Simulation summary

* P41212 TeO2(100) on P21/m In6S7(001): r2SCAN+rVV10 with HSE06 band edges VBO (film − the substrate) -2.10 eV, CBO (film − the substrate) 1.32 eV
* hexagonal PtSb(10-11)/cubic carbon(111) stack: r2SCAN+rVV10 minimum distance across the interface d_min 2.13 Å
* a-Al2O3/CaPt interface: r2SCAN with HSE06 band edges (remark: a learned potential made the glass; doubtful) hole injection barrier 4.96 eV
* LaCuBeSi2S7 (P3_1, trigonal), (10-12) face: r²SCAN (remark: perhaps lowered by a distortion) surface energy σ 0.5 J m-2
* a-Al0.5Si0.5O1.27N0.32/4H-SiC heterojunction: r2SCAN with hybrid band edges (remark: a learned potential made the glass; this method failed a lab check: barrier for electrons) electron tunneling barrier 1.70 eV
* orthorhombic distrontium germanide (100)/hexagonal zinc oxide (10-10) junction: r2SCAN+rVV10 with HSE06 band edges VBO (film − the substrate) 2.58 eV, CBO (film − the substrate) 0.840 eV
* nickel(001)/orthorhombic perovskite-structured yttrium orthoaluminate (001) interface: r2SCAN+rVV10 (remark: this method failed a lab check: a work of adhesion's change between two substrates) work of separation (WoS) 1.77 J m-2, effective work of adhesion min(W_sep, 2γ_metal) 1.77 J m-2, equilibrium wetting angle θ_eq 113 deg
* palladium(001)/bixbyite-structured yttrium oxide (110) interface: r2SCAN+rVV10 with HSE06 band edges electron injection barrier 2.84 eV
* cubic AuZn(110)/monoclinic hafnium triselenide (001) stack: r2SCAN+rVV10 (remark: this method failed a lab check: work of separation) work of interfacial separation 0.715 J m-2
* Nb2Ru2Ir (P4/m, tetragonal): r²SCAN net magnetization 0.0 μB/atom
* tetragonal lead chlorofluoride (001)/trigonal tellurium(10-10) stack: r2SCAN+rVV10 work of interfacial separation 0.220 J m-2, minimum distance across the interface d_min 3.38 Å, interface dipole 0.120 eV
* hexagonal Ta2AlC(0001)/tetragonal terbium oxytelluride (102) stack: r2SCAN+rVV10 (remark: this method failed a lab check: work of separation) work of interfacial separation 1.53 J m-2
* Hf6BSb2 (P-62m, hexagonal), (10-10) face: r²SCAN surface energy σ 1.7 J m-2
* Fm-3m MgS(100) on Pcca BiGaO3(001): r2SCAN+rVV10 work of interfacial separation 1.00 J m-2, minimum distance across the interface d_min 1.97 Å, interface dipole -0.00924 eV
* Fm-3m SrCl2(111) on Pmc21 ScAlN2(010) [wurtzite (10-10)], fit 3: r2SCAN+rVV10 work of interfacial separation 0.762 J m-2, minimum distance across the interface d_min 2.55 Å, interface dipole 1.64 eV
* Fm-3m SrSe(100) on Pnnm FeAs2(101): r2SCAN+rVV10 with HSE06 band edges VBO (film − the substrate) -0.545 eV, CBO (film − the substrate) 1.07 eV
* PtSeS on WSSe: r2SCAN+rVV10 with HSE06 band edges (remark: this method failed a lab check: barrier for holes) VBO (bottom layer − the top layer) 1.40 eV
* cubic cadmium oxide (100)/cubic gallium phosphide (100) stack: r2SCAN+rVV10 work of interfacial separation 1.30 J m-2, minimum distance across the interface d_min 1.89 Å, interface dipole -0.801 eV
* cubic copper(I) chloride (110)/cubic holmium oxide (110) stack: r2SCAN+rVV10 work of interfacial separation 1.18 J m-2, minimum distance across the interface d_min 1.86 Å, interface dipole 2.68 eV
* Cd2In3Sn3O12 (I213): r²SCAN rigidity modulus 56 GPa, Young's modulus of elasticity 151 GPa
* rhodium(001)/rock salt-structured titanium nitride (001) interface: r2SCAN+rVV10 work of separation (WoS) 3.36 J m-2, effective work of adhesion min(W_sep, 2γ_metal) 3.36 J m-2, equilibrium wetting angle θ_eq 84.7 deg, interfacial distance 2.02 Å
* cubic lithium fluoride (100)/tetragonal strontium molybdate (001) stack: r2SCAN+rVV10 work of interfacial separation 0.536 J m-2, minimum distance across the interface d_min 2.07 Å, interface dipole -0.197 eV
* Fm-3m NaBr(100) on I-42d CdGeAs2(100): r2SCAN+rVV10 work of interfacial separation 0.333 J m-2, minimum distance across the interface d_min 3.04 Å, interface dipole -0.388 eV
* Hf6CoGe2 (P-62m, hexagonal), partner: sapphire(0001): r²SCAN work of adhesion on sapphire(0001) (r2SCAN) 1.91 J m-2, W_ad/W_coh on α-Al2O3(0001) (r2SCAN) 0.49